Formula; Space group; Case; Method; Remark; Result
antiperovskite Mg3BiN; -; vacant Mg site (Va_Mg); HSE06; -; "transition level above valence band (0/-1) 0.00 eV; transition level below conduction band (0/-1) 1.26 eV; transition level above valence band (-1/-2) 0.03 eV; transition level below conduction band (-1/-2) 1.23 eV"
6H-Ba4Ta2O9; P6_3/m; vacant O site (Va_O); DD-RSH-CAM; "further charges may be stable; From another starting structure this defect rearranged the whole cell, so a lower form exists, its energies are upper limits, and its levels may be wrong"; "transition level above valence band (+2/+1) 4.30 eV; transition level below conduction band (+2/+1) 2.83 eV; transition level above valence band (+1/0) 4.94 eV; transition level below conduction band (+1/0) 2.19 eV; transition level above valence band (0/-1) 6.53 eV; transition level below conduction band (0/-1) 0.60 eV"
AgCuCdGeSe4; I-4; vacant Cu site (Va_Cu); HSE06; -; "transition level above valence band (0/-1) 0.05 eV; transition level below conduction band (0/-1) 0.76 eV"
ZrSiO4; I4_1/amd; vacancy–vacancy defect pair (Va_O–Va_O); PBE0; -; "transition level above valence band (+4/+1) 3.78 eV; transition level above valence band (+1/0) 4.34 eV; transition level above valence band (0/-2) 6.25 eV; transition level above valence band (-2/-3) 6.58 eV"